- BaHfNi4Al6 in P6/mmm, -3% uniaxial strain along [1-100]: PBEsol average transverse strain 0.911 %